{"formula": "dissociation of Mo(N(CH3)2)4* into Mo(CH3NCH2)(N(CH3)2)3* and H* on Mo(110) with 14.3 preadsorbed Al atoms per nm²", "case": "1.75 nm² surface supercell", "xc": "RPBE//rev-vdW-DF2", "remark": "the barrier may be too high, as the path starts above the reactants' lowest state; it binds differently on the clean surface", "energy of the transition state less that on the clean surface, both relative to the gas [eV]": 1.38}
{"formula": "the reaction Ru(C2H5)Cp(CO)2* → Ru(CH3CH)Cp(CO)2* + H* on Ru(10-15) precovered with 11.8 H per nm²", "case": "1.69 nm² cell", "xc": "rev-vdW-DF2", "remark": "this method missed its lab check on clean surfaces' barriers; it binds differently on the clean surface", "energy of the transition state less that on the clean surface, both relative to the gas [eV]": 0.79}